With hybrid DFT (HSE06), we obtain for Nb on Hf's site in Lu4Hf3O12 (P-1) (site 1a at 0 0 0) a (+1/0) charge transition level above the VBM of 3.88 eV, a donor ionization energy (+1/0) of 2.32 eV, an acceptor ionization energy (0/-1) of 4.93 eV, a (0/-1) charge transition level below the CBM of 1.27 eV, a (-1/-3) charge transition level above the VBM of 5.54 eV and a (-1/-3) charge transition level below the CBM of 0.66 eV. Calculations on an As vacancy defect neighboring Si at the Ga position in CuAu-type In₀.₅Ga₀.₅As (an ordered alloy) with DFT (r2SCAN) yield a (+2/+1) charge transition level above the VBM of -0.13 eV and a (+1/0) charge transition level above the VBM of 0.20 eV. With hybrid DFT (HSE06), we obtain for F on Te's site in MgCdZn2Te4 (I-42m) a (+1/-1) charge transition level above the VBM of 1.62 eV and a (+1/-1) charge transition level below the CBM of 0.62 eV. With DFT (r2SCAN), we obtain for Si at the Y position neighboring Al at the Y position in cubic yttrium oxide (Ia-3) a (+2/+1) charge transition level above the VBM of 0.32 eV and a (+1/-1) charge transition level above the VBM of 4.06 eV. With r²SCAN with HSE06 band edges, we obtain for interstitial Pt in β-silicon nitride (remark: further charges may be stable) a (+2/+1) charge transition level above the VBM of 0.97 eV, a (+2/+1) charge transition level below the CBM of 4.79 eV, a (+1/0) charge transition level above the VBM of 1.88 eV, a donor ionization energy (+1/0) of 3.89 eV, a (0/-2) charge transition level above the VBM of 4.01 eV and a (0/-2) charge transition level below the CBM of 1.76 eV. Calculations on Hf on Al's site next to Hf on Al's site in alpha-Al2O3 (R-3c) with hybrid DFT (HSE06) yield a (+2/+1) charge transition level above the VBM of 5.39 eV, a (+2/+1) charge transition level below the CBM of 2.72 eV, a (+1/0) charge transition level above the VBM of 6.07 eV, a donor ionization energy (+1/0) of 2.03 eV, an acceptor ionization energy (0/-1) of 7.02 eV and a (0/-1) charge transition level below the CBM of 1.09 eV. With hybrid DFT (HSE06), we obtain for Mg at the Na position in cubic sodium sulfide a (+1/0) charge transition level above the VBM of 3.42 eV and a donor ionization energy (+1/0) of 0.11 eV. Calculations on Se on Al's site in Al2Se3 (Cc) (site 4a at 0 0.07 0) with r²SCAN with HSE06 band edges (remark: further charges may be stable) yield an acceptor ionization energy (0/-1) of 0.89 eV, a (0/-1) charge transition level below the CBM of 2.00 eV, a (-1/-3) charge transition level above the VBM of 1.89 eV and a (-1/-3) charge transition level below the CBM of 1.00 eV. Calculations on F at the Se position in ordered Mg₀.₅Zn₀.₅Se (P-4m2) with r²SCAN+rVV10 with HSE06 band edges yield a (+1/-1) charge transition level above the VBM of 2.38 eV and a (+1/-1) charge transition level below the CBM of 0.56 eV. Calculations on Cu on the Pd site in CuPdSbS₃ (P2₁2₁2₁) with r²SCAN with HSE06 band edges yield an acceptor ionization energy (0/-1) of 1.05 eV and a (0/-1) charge transition level below the CBM of 0.29 eV. Calculations on Sn on In's site in CaIn2O4 (Fd-3m) with DD-RSH-CAM yield a (+1/0) charge transition level above the VBM of 4.89 eV and a donor ionization energy (+1/0) of 0.05 eV. Calculations on an O vacancy defect in P₂Te₂O₉ (Cc) (site 4a at 0.07 0.09 0.17) with hybrid DFT (HSE06) (remark: further charges may be stable) yield a (+2/0) charge transition level above the VBM of 2.92 eV, a (+2/0) charge transition level below the CBM of 2.15 eV, a (0/-2) charge transition level above the VBM of 4.04 eV and a (0/-2) charge transition level below the CBM of 1.03 eV. Calculations on N on O's site in CuGaOS (P21/c) with hybrid DFT (HSE06) yield an acceptor ionization energy (0/-1) of 0.13 eV and a (0/-1) charge transition level below the CBM of 1.21 eV. With DFT (r2SCAN), we obtain for P on a lattice site neighboring As on a lattice site in diamond-cubic germanium a (+2/+1) charge transition level above the VBM of 0.01 eV and a (+1/0) charge transition level above the VBM of 0.23 eV. Calculations on Co at the Cu position in ordered CuAlTe₀.₅Se₁.₅ (C2) with hybrid DFT (HSE06) yield a (+1/0) charge transition level above the VBM of 0.86 eV and a donor ionization energy (+1/0) of 1.23 eV. Calculations on a Se vacancy defect neighboring P at the Se position in 2H-tungsten diselenide (P6₃/mmc) with DFT (r2SCAN) yield an acceptor ionization energy (0/-1) of 0.10 eV. Calculations on Ni at the Sn position in ordered ZnSn₀.₅Si₀.₅N₂ (Pmn2₁) with hybrid DFT (HSE06) yield an acceptor ionization energy (0/-1) of 0.60 eV, a (0/-1) charge transition level below the CBM of 1.95 eV, a (-1/-2) charge transition level above the VBM of 1.86 eV and a (-1/-2) charge transition level below the CBM of 0.70 eV. With DD-RSH-CAM, we obtain for a Te vacancy defect in Sr₂MgTeO₆ (C2/m) a (+4/+3) charge transition level above the VBM of 0.51 eV, a (+4/+3) charge transition level below the CBM of 5.87 eV, a (+3/+2) charge transition level above the VBM of 1.63 eV, a (+3/+2) charge transition level below the CBM of 4.75 eV, a (-2/-6) charge transition level above the VBM of 4.40 eV and a (-2/-6) charge transition level below the CBM of 1.98 eV. Calculations on O vacancy in HfAs2O7 (P21/c) (site 4e at 0.46 0.07 0.36) with hybrid DFT (HSE06) (remark: further charges may be stable) yield a (+2/0) charge transition level above the VBM of 2.17 eV and a (+2/0) charge transition level below the CBM of 4.07 eV. Calculations on Sn at the Ta position in B-tantalum pentoxide with r²SCAN with HSE06 band edges (remark: further charges may be stable) yield an acceptor ionization energy (0/-1) of 0.94 eV and a (0/-1) charge transition level below the CBM of 3.76 eV. With hybrid DFT (HSE06), we obtain for Te on Zn's site in CdZn2Te3 (Cc) (site 4a at 0.0 0.42 0.0) a (+2/+1) charge transition level above the VBM of 0.20 eV, a (+2/+1) charge transition level below the CBM of 1.82 eV, a (+1/0) charge transition level above the VBM of 0.53 eV, a donor ionization energy (+1/0) of 1.48 eV, an acceptor ionization energy (0/-1) of 1.47 eV and a (0/-1) charge transition level below the CBM of 0.54 eV. With r²SCAN with HSE06 band edges, we obtain for Nd at the In position in CrVO4-type indium phosphate (remark: 4f levels left out) a (+1/0) charge transition level above the VBM of 0.85 eV and a donor ionization energy (+1/0) of 3.61 eV. Calculations on interstitial Cu in CuAu-ordered CuInS2 (P-4m2) with hybrid DFT (HSE06) yield a (+1/0) charge transition level above the VBM of 1.18 eV and a donor ionization energy (+1/0) of 0.01 eV. With hybrid DFT (HSE06), we obtain for Mg at the Na position in NaPrTe₂ (Fd-3m) (remark: 4f levels left out) a (+1/0) charge transition level above the VBM of 1.60 eV and a donor ionization energy (+1/0) of 0.02 eV.